Computed values

At the optB86b-vdW level, Bi2Ge3Te6 in P63mc shows a heat of formation of -0.12 eV/atom. In the lab, Bi2Ge3Te6 (R-3m) shows a formation enthalpy of -234 kJ/mol.
At the r2SCAN+rVV10 level, ordered In0.5Ga0.25Al0.25As in I-4 shows a mean atomic volume of 25.2 Å³ per atom.
At the r2SCAN+rVV10 level, InTeI in Pmn21 shows a shear modulus of 7 GPa and a Young's modulus E of 17 GPa.
According to r2SCAN, B20 manganese monogermanide (110) has a surface energy of 0.87 J/m^2.
According to r2SCAN+rVV10, a neutral I vacancy defect in Bi8MgCa15I8 in Pc has a M_tot(with vacancy) − M_tot(pristine) of 1 μ_B.
According to r2SCAN, a neutral Fe vacancy in CaFe2Al8Si2 in Cmcm has a M_tot(with vacancy) − M_tot(pristine) of 0.00 μ_B.
According to r2SCAN, interstitial H in Ru3Sn4Sb3 in Im-3m has a H–host binding energy for a single guest atom of -0.91 eV, a change in cell volume induced by one extra hydrogen atom of 6.1 Å³ and a net spin moment change of the simulation cell after inserting one hydrogen atom of 0.00 μ_B.
At the G0W0 from r2SCAN (with r2SCAN's spin-orbit coupling added) level, Ti4Mg3PbO12 in R-3 shows a calculated lowest direct energy gap at the G0W0 level including spin–orbit interaction of 5.17 eV and a calculated difference between the direct and fundamental band gaps (G0W0+SOC) of 0.45 eV.
At the HSE06 level, CdCaSi2P4 in Pc shows a net magnetic moment μ of 0.00 μB per atom.
At the r2SCANh level, Cd30RaSeS30 in R-3 shows a net magnetic moment μ of 0.00 μB per atom.
According to r2SCAN, Ga2Zn3RhNi6 in P1 has a heat of formation of -0.31 eV/atom.
According to HSE06, Ga2Cr(BO3)3 in C2/c has a calculated band gap of 4.71 eV.
At the r2SCAN level, the (010) face of nickel nitride (Ni3N) in Cmmm shows a surface energy of 0.83 J/m^2.
At the HSE06 level, GaMg2PN4 in Pmn21 shows a calculated band gap of 4.05 eV.
At the HSE06 level, AlKP2 in C2221 shows a calculated band gap of 2.19 eV.
At the r2SCAN level, Ir2Ru2BaCsAs4 in P-4m2 shows an E_surf for the lowest-energy termination of the most easily formed face of 0.33 J/m^2.
At the HSE06, as a correction to r2SCAN+rVV10 level, MgLi6Te4 (201) in P42/nmc shows a HSE06-calculated ionization energy (IE) of 5.11 eV and a HSE06 electron affinity of 1.78 eV.
At the r2SCAN+rVV10 level, GeSbTe3 in R3m shows a shear modulus of 11 GPa and a Young's modulus E of 29 GPa.
At the r2SCAN level, NbHf2ScGe8 (116) in Imm2 (remark: on the HfNbGe6 side of (116), next to Ge, Nb and Sc) shows a r²SCAN co-adsorption energy of adjacent H2 fragments of -0.14 eV.
According to r2SCAN+rVV10, VCuTl2Se4 (001) in Fddd has a surface energy of 0.23 J/m^2.
At the HSE06 level, BN2S2OF7 in P21/m shows a calculated minimum direct band gap of 7.54 eV.
According to the study of a defect in DD-RSH-CAM (with r2SCAN's lattice and size correction), a H interstitial defect in wurtz-stannite CdLi2GeO4 has a depth of the hydrogen interstitial donor level below the conduction band edge, from DD-RSH-CAM of 0.43 eV, a defect acceptor ionization energy EA − EV from DD-RSH-CAM of 5.72 eV, a min(ET − EV, EC − ET) for the deepest defect level in DD-RSH-CAM of 0.43 eV and a DD-RSH-CAM formation energy of H_i⁺ at the VBM referenced to H2 gas of -3.49 eV.
At the r2SCAN level, AlNaSe2 in Cc shows a bulk elastic modulus of 29 GPa.
According to r2SCAN, Hf3TaVSi3N in P-31m (remark: the magnetic order is undecided) has a max. atomic moment of 0.22 μ_B, a μ_0M_s of 0.02 T, an absolute value of the spin polarization at EF of 4 % and an energy advantage of parallel spin alignment over the best alternative arrangement of 0.4 meV per magnetic atom.